Simulation summary

optB88-vdW//rev-vdW-DF2 predicts that the reaction Ir(MeCp)(chd)* → Ir(cyclo[CH2CHCHCHCHCH])(MeCp)* + H* on Ir(111) precovered with 3.7 NH per nm² (1.61 nm² cell, chd: 1,3-cyclohexadiene) (remark: the same calculation in rev-vdW-DF2 missed its lab check on clean surfaces' barriers; the barrier may be too high, as the path starts above the reactants' lowest state; the layer rearranges into a higher form than its reference, and a lower one may exist; the search may have missed a lower arrangement of the layer; it binds differently on the clean surface) has a transition-state destabilization relative to the clean surface, both energies referenced to the gas (positive = less stable) of 1.11 eV. HSE06 on r2SCAN geometries gives an O atom (bonded to 2 Ga and 2 Zn; 3.58 Å from the defect) at interstitial H (charge +1; as a hydroxyl; nearest metals Zn at 2.4 Å, Ga at 2.5 Å, Ga at 2.5 Å, In at 2.6 Å and In at 3.0 Å) in a-InGaZnO4 at a low density of 5.53 g/cm³ (remark: such values missed their lab check; a learned potential made the glass) a C_Q (e²qQ/h) of ¹⁷O of 3.79 MHz. DFT (PBEsol) predicts that the Σ13 (320)[001] symmetric tilt grain boundary in rock-salt TiC (remark: not checked against measurements) has a grain boundary energy of 2.412 J/m^2. rev-vdW-DF2 gives *CCCCHO + *O → *CCCCO + *OH on Ru(10-11) (remark: this method missed its lab check) an E_act vs. separately adsorbed reactants of 2.03 eV. r2SCAN-D4/SMD//B3LYP-D4 predicts that the aqueous oxidation of the Si-H bond of SiH(SiH3)2-H (a cluster model of silicon) by H2O2 with HF (3 additional explicit water molecules, 1 M preassociated etchant, single-step oxidation) (remark: this method missed its lab check) has a free energy of the pre-reaction complex with respect to the isolated reactants at 25 °C of 28.4 kJ/mol, a Gibbs free energy of activation relative to the separated reactants at 25 °C (Si–O and H–O forming, Si–H and O–O breaking, 2 H transferred) of 98.0 kJ/mol and a ΔG of the product complex vs. separated reactants (25 °C) of -386.7 kJ/mol. r2SCAN+rVV10 gives the etch step (*Ge)2GeF2 + HF(g) → (*Ge)GeF3 + *GeH (HF breaking the Ge-Ge back bond; once the site has reacted with 1 F2) on Si0.5Ge0.5(100)-(2×1), with one F on each dimer atom (1.22 nm² slab cell) (remark: this method missed its lab check on barriers; one random arrangement of the alloy) an E(TS) − E(adsorbed state) of 1.85 eV, a relative energy of the transition state, with the separated reactants as zero of 1.29 eV and a reverse activation barrier, Ea,rev of 1.40 eV. PBEsol (partly with r2SCAN force constants) + T-matrix and Boltzmann transport gives P on B's site in BN (F-43m) (neutral, 1e20 defects/cm³) (remark: the same calculation in r2SCAN missed its lab check; from a small supercell, whose images affect the defect strongly) a mean phonon relaxation rate due to defect scattering at 3 THz of 0.41 ns⁻¹, a mean phonon relaxation rate due to defect scattering at 4 THz of 1.6 ns⁻¹, a mean phonon relaxation rate due to defect scattering at 6 THz of 19 ns⁻¹, a mean phonon relaxation rate due to defect scattering at 8 THz of 190 ns⁻¹, a mean phonon relaxation rate due to defect scattering at 12 THz of 170 ns⁻¹ and a mean phonon relaxation rate due to defect scattering at 16 THz of 140 ns⁻¹. CCSD(T)//ωB97X-D3(BJ) gives the gas-phase dissociative electron attachment e⁻ + c-C4H6F2 → C4H5F2 (SMILES FC1(F)[CH]CC1) + H⁻ (parent molecule: 1,1-difluorocyclobutane) (remark: not checked against measurements) a thermodynamic energy threshold E_thr at 0 K of 3.59 eV. rev-vdW-DF2//r2SCAN+rVV10 predicts that the removal of one surface atom as SiCl4(g) on SiO2(0001) (α-quartz, initially bare, Si-O-Si terminated) after O → 2 Cl substitution at 7.0 sites/nm² (1.44 nm² slab cell) (remark: not checked against measurements; a rebuilt layer, which a real surface needn't reach; an upper bound) has a removal energy at the easiest site found, with any ligands taken from the surface of 3.44 eV. one-shot HSE06 on r2SCAN+rVV10 orbitals and geometries predicts that a free-standing (210) film of 16 cation layers cut from rock salt (Fm-3m) MgO (bare) (remark: this method missed its lab check; the k-mesh can miss a band edge) has an ionisation energy from the bulk band edge (mean of both faces) of 6.39 eV. hybrid DFT (HSE06) gives Mg on Al's site next to interstitial H in alpha-Al2O3 (R-3c) (charge -1, spin 1/2, about C3 symmetry, nucleus: Mg with 1 H at 1.90 Å and 6 O at 1.99 to 2.07 Å, part of the defect, 1.9 Å from the atom with the most spin) (remark: this charge is never the stable one; the isotropic part lacks core polarization) a smallest-magnitude principal value of the ²⁵Mg hyperfine tensor of -0.09 MHz, a ²⁵Mg HFC principal component Aii (middle in magnitude) of 2.98 MHz and a largest-magnitude principal value of the ²⁵Mg hyperfine tensor of 2.98 MHz. r2SCAN+rVV10 predicts that a surface Si atom (bonded to 3 N, and to Si of the adsorbate; 1.4 Å below the adsorbate-free surface's top heavy atom) beside reacted SiCl2 (turned into Cl2H2NSi (with NH2 from the slab, on Si)) on (0001) face of beta-Si3N4 bearing 6.0 NH2 and 6.0 NH species per square nanometre (at a coverage of 0.67/nm²) (remark: other products may be lower) has a distance from Si to its nearest bonded N neighbour of 1.71 Å, a Si-N bond length (max) of 1.73 Å and a silicon–silicon bond length to the adsorbed species of 2.38 Å. r2SCAN+rVV10 gives I41/amd TiO2 (anatase) as a freestanding (100) slab 8 cation layers thick (2×1 in-plane cell, NH takes the place of 4 of the oxygen atoms per 72 Å² of each surface) (remark: not checked against measurements) a surface relaxation of the metal-layer spacing d_1,2 compared with the bulk crystal (first layer outermost, mean of both surfaces) of -9.7 %, a surface relaxation of the metal-layer spacing d_2,3 compared with the bulk crystal (first layer outermost, mean of both surfaces) of 5.9 %, a surface relaxation of the metal-layer spacing d_3,4 compared with the bulk crystal (first layer outermost, mean of both surfaces) of -3.6 % and a surface relaxation of the metal-layer spacing d_4,5 compared with the bulk crystal (first layer outermost, mean of both surfaces) of 3.7 %. hybrid DFT (HSE06) gives a Ga vacancy near the interface of Al2O3 on GaN(0001) (4.2 Å into the GaN from interface 2, the N face, (000-1), of GaN against Al2O3, at a site bonded to 4 N, Fermi level at the VBM of GaN, against α-Ga) (remark: one site in one model; a broken-symmetry spin state; a hybrid's energy for a metal is a doubtful reference; not checked against measurements) an E_f (q = +1) of 7.12 eV. PBE0-D3(BJ)//ωB97X-D3(BJ) predicts that gaseous GaH2(OiPr) (name: dihydrido(isopropoxo)gallium) (remark: not checked against measurements) has a vertical ionisation energy (VIE) of 9.71 eV, an IP_ad of 8.93 eV, an adiabatic electron affinity (AEA) of 0.32 eV and a first VDE of the corresponding monoanion of 1.16 eV. PBEsol ΔSCF on r2SCAN+rVV10 geometries gives a Si atom (in C6H14NSi; bonded to N, and to 3 Rh of the surface) of reacted SiH3(NiPr2) (split into C6H14NSi (on Rh) and 3 × H (on Rh)) on bare Rh(111) slab (at a coverage of 1.01/nm²) (remark: its lab check passed, but had no case like this; other products may be lower) a Si 2p3/2 binding energy (referenced to the Fermi level, calibrated to one measured line) of 99.45 eV. rev-vdW-DF2 predicts that adsorbed CH3CCCCH2 on Mo(110) has a shortest C–Mo bond length between adsorbate and surface of 2.12 Å and a max. C-C bond length (adsorbate) of 1.51 Å. HSE06 on r2SCAN geometries gives beta-Ga2O3 (C2/m) containing 3.2×10²¹ fluorine atoms per cubic centimeter in place of 5.56% of its oxygen atoms (periodic neutral impurity centers of Cs symmetry, first shell of 3 Ga with 1 in tetrahedral coordination, pristine r2SCAN lattice vectors, non-SOC calculation) (remark: not checked against measurements; another form is close in energy, and other methods may prefer it) a zone-folding-corrected Fermi velocity ratio vF(doped)/vF(undoped band) of 1.04, a fraction of spectral weight remaining in the unfolded band at the Fermi surface (FS) of 94 %, a site-projected band weight on F (Fermi surface) of 3.2 % and a band weight on replaced host atom (undoped, at FS) of 3.2 %. hybrid DFT (HSE06) predicts that Al-doped polar orthorhombic Hf0.5Zr0.5O2 (Pca2₁) with Al on 6.25% of cation sites and charge-compensating vacancies on 1.56% of O sites (zero external stress, random alloy modelled by one Hf15Zr15Al2O63 SQS) (remark: not checked against measurements) has a computed bandgap (counting any defect levels) of 5.2 eV. RPBE//rev-vdW-DF2 predicts that an overlayer of CO species on the ScSi(010) slab terminated by both Sc and Si atoms (bulk axes c < a < b) (slab cell with a surface area of 1.16 nm²) (remark: not checked against measurements; the surface itself rearranges) has a mean energy of adsorption per adsorbed species at 10.3 nm⁻² (more negative = stronger binding, zero = unbound) of -0.51 eV. one-shot HSE06 on r2SCAN+rVV10 orbitals and geometries predicts that an m-Hf0.5Zr0.5O2 (111) slab in vacuum (P21/c, 3 cation layers) (Hf and Zr occupying alternate planes, relaxed in-plane cell vectors, as-cleaved areas used, adsorbate-free) (remark: not checked against measurements; the k-mesh can miss a band edge) has a χ (bulk CBM, two-surface average) of 2.58 eV. rev-vdW-DF2 gives Ti(NH2)(HI) on N/Ti-terminated TiN(100) (remark: some starts fell apart, so it may be short-lived) a q_Bader(ads) of 0.06 e, an adsorption-induced work function shift Δφ for a surface area of 1.07 nm² per adsorbate of 0.44 eV and a highest harmonic wavenumber of the adsorbate of 3439 cm-1. r2SCAN with a full core hole predicts that an O atom (neighbours In at 2.05 Å (which has 5 O), Ga at 2.07 Å (5 O), In at 2.24 Å (6 O), In at 2.31 Å (5 O)) in In-Ga-Zn oxide (amorphous, 2:1:1 metal atomic ratio) (quenched, defect-free, sample ID 1, 1 eV broadening applied, energy calibrant: measured ZnO peak) (remark: not checked against measurements; a learned potential made the glass) has a cross section at the 1st of 3 maxima in the O K-edge NEXAFS spectrum of 1.19 Mb, an O K-edge absorption cross section at the 2nd of 3 peaks of 0.93 Mb and a σ_abs at the 3rd of 3 O K-edge peaks of 0.41 Mb. ωB97M-V//ωB97X-D3(BJ) gives gaseous Ir(CH3O)F5 (remark: the doublet is spin-contaminated, so the true gap may be twice this; strong spin-orbit coupling is left out) an energy of the doublet relative to the quartet of 34.4 kJ/mol. rev-vdW-DF2 gives subsurface interstitial S under the Ni/Si-terminated NiSi(111) surface (axes b < a < c, 1.3 S atoms/nm², most stable site up to 2.15 Å deep) (remark: a whole plane shifted sideways, so it may depend on the slab's size; metastable, as a structure with a displaced host atom lies over 1 eV lower) a largest atomic displacement in the host lattice of 1.03 Å and a lattice distortion energy of the host of 3.36 eV. r2SCAN+rVV10 predicts that a loss peak (mostly the Ge-H stretch of GeH bonded to three Ge; the higher in wavenumber of 2 such) in the infrared difference spectrum (after less before, reacting groups only, field normal to the surface, 20 cm-1 line width) of the step H2S(g) → SH* + H* (at two bonded surface atoms (bare Ge and bare Ge)) on H-terminated Ge(110) (apart from the reaction site) (1.4 nm² per periodic cell) (remark: not checked against measurements; this method's intensities are noisy on Si and Ge, and weak ones by twofold or more; the product may have lower forms) has an IR intensity loss per cell (equivalent single line of the same peak height) of 3.7 km/mol. PBE0-D3(BJ)//ωB97X-D3(BJ) gives the gas-phase ion-pair formation e⁻ + ZrCpCl → ZrCl⁺ + Cp⁻ + e⁻ (remark: not checked against measurements) a thermodynamic energy threshold E_thr at 0 K of 9.80 eV. rev-vdW-DF2 predicts that SiH3Cl on SiCl-covered, Si-terminated CoSi2(111) (SiCl coverage 5.4 nm⁻²) (slab cell with a surface area of 1.12 nm²) has a q_Bader(ads) of -0.03 e, a work-function difference between the surface with and without the adsorbate of 0.00 eV and a highest harmonic wavenumber of the adsorbate of 2185 cm-1. harmonic transition-state theory on rev-vdW-DF2 gives the transfer of one I atom from adsorbed SiIN(C(CH3)(NCH(CH3)2))(CH(CH3)2) to the Ni-terminated δ-Ni2Si(100) surface (cell axes b < a < c) to leave adsorbed SiN(C(CH3)(NCH(CH3)2))(CH(CH3)2) (remark: this method missed its lab check on barriers; the surface itself rearranges; the barrier may be too low, as DFT didn't follow the whole path) a lg(k_rev/s⁻¹) at 300 °C, site-normalised, unit coverages of 5.6. ωB97X-D3(BJ) predicts that the gas-phase reaction Ru(C2H5)Cp(CO)2 + cyclo[OSiH2OSiH2OSiH2] → Ru(OSiH2OSiH2OSiH2CH2CH3)Cp(CO)2 (second reactant: a molecular model of a siloxane ring of three Si; surface modeled: silica) has an internuclear separation of the reacting Ru–C bond in the first reactant of 2.13 Å, a Mayer bond order of the reacting Ru-C bond in the first reactant of 0.91, a Hirshfeld charge of Ru in the first reactant of 0.33 e, a r(Si-O) for the reacting bond of reactant 2 of 1.64 Å, a MBO of the reacting Si–O bond in reactant 2 of 1.11 and a Hirshfeld charge q(Si) at the reaction centre of the second reactant of 0.51 e. r2SCAN with a full core hole predicts that the mean spectrum of 8 random O atoms in amorphous In-Ga-Zn oxide (In:Ga:Zn = 1:2:1) (defect-free, quenched sample 2, 1 eV broadening, energy scale calibrated to ZnO's measured peak) (remark: such values missed their lab check; a learned potential made the glass) has an O K-edge XANES onset energy at σ = 0.25 Mb of 531.99 eV, a centre of gravity of the oxygen K-edge X-ray absorption spectrum over 528–548 eV of 538.70 eV, a X-ray absorption peak energy Ep (O K edge, 1st of 2 peaks) of 535.0 eV and an absorption peak position E_peak at the O K edge (peak 2 of 2) of 537.7 eV. hybrid DFT (HSE06) gives the (H(i) + Pd(Si)) complex in diamond cubic Si (Fd-3m) (charge 0, spin 1/2, about C1 symmetry, nucleus: Pd with 1 H at 1.66 Å and 4 Si at 2.33 to 2.44 Å, part of the defect, 2.41 Å from the atom with the most spin) (remark: transition-metal guests' couplings missed their lab check; the orbital term is left out, and may be large) a b(¹⁰⁵Pd) [A∥ = a + 2b] of -23.0 MHz.